First-principles data

Mo(CH3C(O)CHC(CH2)O)(acac) adsorbed on Mo(111), acac: acetylacetonate by rev-vdW-DF2 => shortest bond from adsorbate Mo to surface Mo 2.53 Å, d(C_ads–Mo_surf), shortest 2.27 Å, d(O_ads–Mo_surf), shortest 2.01 Å, d_max(C-C) within the adsorbate 1.51 Å, longest carbon-oxygen bond length in the adsorbate 1.38 Å, longest molybdenum-oxygen bond length in the adsorbate 2.20 Å